Simulation summary

Calculations on antisite disorder in Os2Al3 (I4/mmm) (long-range order parameter 0.00, where 1 is ordered and 0 random, begun with parallel moments) with r2SCAN on PBEsol geometries (remark: the lattice partly rebuilt itself on relaxing; a cell changed shape, which a film might not allow; this functional tends to overestimate metals' moments) yield an average magnitude of the atomic magnetic moments of 0.00 Bohr magnetons and a maximum absolute atomic magnetic moment of 0.17 Bohr magnetons. Calculations on randomly placed interstitial C atoms in Co (P63/mmc) (12.0 per 100 lattice sites, begun with parallel moments) with LDA on PBEsol geometries yield an average magnitude of the atomic magnetic moments of 1.15 Bohr magnetons and a maximum absolute atomic magnetic moment of 1.68 Bohr magnetons.